First-principles data

| formula | space group | case | functional | remark | E_f [eV] |
|---|---|---|---|---|---|
| Ti8N5 | P-4m2 | neutral carbon interstitial defect, 26-atom simulation cell, Ti-rich chemical potentials | r²SCAN | - | -1.96 |
| ordered VS1.5Te0.5 | P3m1 | neutral antisite sulfur on the tellurium sublattice, relative to the pure elements, supercell of 24 atoms | PET-OMat-S (machine-learned potential) | doubtful: it includes the strain energy of another functional's geometry | -1.43 |
| ordered Mg0.5Zn0.5O | Cm | neutral lithium interstitial defect, relative to the pure elements, supercell of 36 atoms | rSCAN | doubtful: it includes the strain energy of another functional's geometry | 0.62 |
| Pt2AgZn | Pmmm | neutral antisite platinum on the zinc sublattice, +1% equibiaxial strain parallel to (100) ({100} of the underlying tetragonal lattice), 32-atom simulation cell, pure elements as reservoirs | GGA-PBE | doubtful: it includes the strain energy of another functional's geometry | 1.44 |
| trirutile ZnSb2O6 | - | neutral zinc monovacancy, relative to the pure elements, supercell of 36 atoms | GGA-PBEsol | - | 6.78 |
| Ba2CuO2Cl | R-3m | neutral copper monovacancy, relative to the pure elements, supercell of 24 atoms | GGA-PBEsol | - | 1.92 |
| HfN | P6_3/mmc | neutral hafnium monovacancy, biaxially strained by +1% in the (0001) plane, supercell of 36 atoms, hafnium-rich | PET-MAD-S 1.6 (machine-learned potential) | - | 3.36 |
| Ge3Si3N8 | C2 | neutral Si vacancy (site 1 of 2), 28-atom cell, from the pure elements | GGA-PBE | - | 10.09 |
| TiNbCN | R3m | neutral niobium monovacancy, relative to the pure elements, supercell of 28 atoms | GGA-PBEsol | doubtful: it includes the strain energy of another functional's geometry | 3.95 |
| In4AlAs5 | Cm | neutral As vacancy (site 4 of 5), 30-atom cell, from the pure elements | GGA-PBE | - | 3.20 |
| GeO | P4/nmm | neutral Ge vacancy, 32-atom cell, Ge-rich | rev-vdW-DF2 | doubtful: the cell's symmetry or starting geometry may have kept it from a lower structure | 1.73 |
| GeSi3 | C2/m | neutral Si vacancy (next to 2 Ge and 2 Si), 32-atom cell, Ge-rich | GGA-PBE | doubtful: it includes the strain energy of another functional's geometry | 3.00 |
| Ga2Al2N3P | Pmm2 | neutral Al vacancy (next to 2 N), 32-atom cell, from the pure elements | GGA-PBE | doubtful: it includes the strain energy of another functional's geometry | 2.50 |
| Ti3Co3Ge2Si | P3 | neutral Ti vacancy, 27-atom cell, from the pure elements | r²SCAN | doubtful: it includes the strain energy of another functional's geometry | 2.74 |
| 2H-Si | - | neutral hydrogen interstitial defect, relative to the pure elements, supercell of 36 atoms | GGA-PBEsol | doubtful: it includes the strain energy of another functional's geometry | 1.35 |
| PbCdSe2 | R-3m | neutral cadmium monovacancy, relative to the pure elements, supercell of 28 atoms | PET-MAD-S 1.6 (machine-learned potential) | - | 1.98 |